Computed values

| compound | case | theory | remark | result |
|---|---|---|---|---|
| wurtzite Ga0.75Sc0.25N with Lu on 2.08% of the cation sites | stress-free, one quasi-random Ga35Sc12LuN48 cell, lowest unconstrained path found for polarization reversal in 48 formula units | HSE06 on r2SCAN+rVV10 geometries | - | computed E$_{gap}$ (at the transition state) 3.26 eV |
| gas-phase ligand exchange Cu(Me-amd) + SiH3N(CH3)2 → Cu(N(CH3)2) + SiH3N(C(CH3)(NCH3))(CH3) | Me-amd: N,N'-dimethylacetamidinate | transition-state theory with Eckart tunneling on PW6B95-D3(BJ)//ωB97X-D3(BJ) | not checked against measurements; in ωB97M-V at 300 °C it's limited by the products' separation, so only an upper bound; overstated, as the saddle lies below the reactants | log10 of the bimolecular rate constant in cm³/(molecule·s) at 100 °C (high-pressure limit) -19.7; log10 of the bimolecular rate constant in cm³/(molecule·s) at 200 °C (high-pressure limit) -17.6; log10 of the bimolecular rate constant in cm³/(molecule·s) at 300 °C (high-pressure limit) -16.2; log10 of the bimolecular rate constant in cm³/(molecule·s) at 400 °C (high-pressure limit) -15.3 |
| Cu$_{2}$O(100) with 5.6 bridging OH/nm² (model of native copper oxide) | reaction [C5H7O2]* + Ru(EtCp)2 → EtCp* + [C5H7O2]Ru(EtCp)* (Ru(EtCp)2 = bis(ethylcyclopentadienyl)ruthenium) at a full inhibitor layer of acetylacetone (enol) (bound by Hacac + OH* → C5H7O2* + H2O; 2.8 per nm²), 1.43 nm² cell, gas at 10 Pa | transition-state theory on HSE06-D3(BJ)//r2SCAN+rVV10 | not checked against measurements; from a constrained structure, not a true saddle; the constraint may raise the top; with estimated vibrations | log10 of the forward rate constant from the adsorbed state (s⁻¹) at 250 °C -22.8 |
| aluminum- and gadolinium-doped Pca2_1 Hf$_{0.5}$Zr$_{0.5}$O$_{2}$ with the two dopants on 6.25% and 6.25% of the cation sites respectively and 3.12% of the O sites vacant for charge compensation | stress-free, one quasi-random Hf14Zr14Al2Gd2O62 cell | r2SCAN+rVV10 | - | effective coordination number around Gd 6.3; mean interatomic distance from Gd to its bonded neighbors 2.300 Å; effective coordination number around O 3.2; mean interatomic distance from O to its bonded neighbors 2.116 Å |
| low-density amorphous structure of InGaZnO$_{4}$ at 5.24 grams per cubic centimetre | In atom (bonded to 5 O; 3.73 Å from the defect) at an O vacancy (charge 0; the missing O was bonded to 2 In and 1 Ga; nearest metals In at 1.7 Å, In at 1.8 Å, Ga at 2.2 Å, Ga at 2.9 Å and In at 3.4 Å) | r2SCAN | such values missed their lab check, which had only other elements; a learned potential made the glass | indium-115 quadrupolar coupling C_Q -224 MHz; electric field gradient asymmetry parameter 0.69 |
| bare TiN (100) substrate | N atom (bonded to 2 C and Hf, and to Ti of the surface; N-C 1.46 Å, N-Hf 2.10 Å, N-surface Ti 2.39 Å) of intact adsorbed Hf(NMe2)4, coverage 0.86 per nm² | r2SCAN ΔSCF on r2SCAN+rVV10 geometries | its lab check passed, but had no case like this; the hole is probably overscreened in this small cell | BE(N 1s) relative to the Fermi edge with single-line experimental calibration 399.54 eV; binding energy offset of the nitrogen 1s photoemission peak from the substrate's own peak 2.32 eV; final-state (screening) contribution to the N 1s binding energy shift from the substrate line 1.15 eV |
| *CCHC → *CCC + *H on Al$_{3}$Ti(110) (Al-terminated) | - | rev-vdW-DF2 | - | length of the breaking C-H bond in the transition state 1.32 Å; ν$_{imag}$ of the transition state (magnitude, slab frozen) 1172 cm⁻¹; net adsorbate charge at the transition state from Bader analysis -3.52 e; zero-point energy correction to the forward activation energy -0.16 eV |
| interstitial C at the metastable form of the Σ5 (310)[001] symmetric tilt grain boundary in θ-CuAl2 | one solute atom per 0.91 nm² | RPBE | not checked against measurements; a lower structure may exist | ΔW$_{sep}$ per solute atom (Rice-Wang), solute at the most stable site of either fracture surface, negative for embrittlement -0.02 eV |